Computed values

At the rev-vdW-DF2//r2SCAN+rVV10 level, WF$_{6}$ adsorbed on the α-cristobalite SiO$_{2}$ (101) surface (4.9 single silanols nm⁻²) (not dissociated, surface concentration 0.61E14 cm-2) (remark: the same calculation in r2SCAN+rVV10 missed its lab check) shows an E$_{ads}$ (negative for stable adsorption) of -0.26 eV.
At the RPA+rSE@PBEsol//r2SCAN+rVV10 level, H$_{2}$S adsorbed on Br-terminated Si(100)-(2×1) with one Br per dimer atom (not dissociated, surface concentration 0.85E14 cm-2) (remark: not checked against measurements) shows an E$_{ads}$ (negative for stable adsorption) of -0.19 eV.